First-principles data

Q: What does r2SCAN+rVV10 give for BaSrS2 [R-3m]?
A: The ratio of bulk to shear moduli (K/G) is 1.65, the longitudinal acoustic velocity is 4.75 km/s, the speed of sound (transverse waves) is 2.75 km/s, the mean sound velocity vm is 3.05 km/s, the Debye temperature is 293 K and the minimal lattice thermal conductivity (k_min) is 0.59 W/mK.

Q: What does r²SCAN give for La8Ag2Ga [C2/m]?
A: The reflectivity at 450 nm is 62 %, the reflectivity at 550 nm is 66 %, the reflectivity at 633 nm is 67 % and the reflectivity at 650 nm is 67 %.

Task: estimate the r²SCAN result for ZrVIr [Imma].
Answer: Zr 4d PDOS at EF (states/eV/Zr atom) 0.53, V 3d PDOS at EF (states/eV/V atom) 0.86 and Ir 5d PDOS at EF (states/eV/Ir atom) 0.30

Task: estimate the r²SCAN result for Sc6NiBi2 [P-62m].
Answer: abs(CQ) for Bi 30.5 MHz and highest ν_NQR(Bi) 5.08 MHz

Q: What does r2SCAN+rVV10 give for C30H24Cl6N4O8Zn2 [P-1]?
A: The ΔE(VB1–VB2) is 0.00 eV.

Task: estimate the r²SCAN result for Sc₂MnInC [P4/mmm].
Answer: elastic stiffness constant C11 232 GPa, elastic stiffness constant C12 26.9 GPa, elastic stiffness constant C13 55.1 GPa, elastic stiffness constant C33 194 GPa, elastic stiffness constant C44 88.7 GPa and elastic stiffness constant C66 58.2 GPa

Q: What does r2SCAN+U give for RbPu₂Br₅ [I4/mcm]?
A: The m(Pu) is 5.57 μ_B.

Task: estimate the r²SCAN result for NbVRh₂ [P4/mmm].
Answer: ρλ along the worst axis 23.5 ×10⁻¹⁶ Ω m²

Q: What does r2SCAN+U+rVV10 give for AgCrCl₆ [C2/m]?
A: The magnetic polarization J is 0.14 T and the spin polarization at the Fermi level is 3 %.

Q: What does r²SCAN give for Ca₃PdCu₈ [R3m]?
A: The ⟨q_Bader⟩(Ca) is 1.31 e, the ⟨q_Bader⟩(Pd) is -0.65 e and the ⟨q_Bader⟩(Cu) is -0.41 e.

Task: estimate the r2SCAN+rVV10 result for Rb₂USnS₄ [P2/m].
Answer: shortest U–S bond length 2.67 Å, shortest Sn–S bond length 2.89 Å and shortest Rb–S bond length 3.25 Å

Q: What does r2SCAN+rVV10 give for C18H32CdN6O6S2 [P-1]?
A: The effective mass of electrons is 13.00 m_0.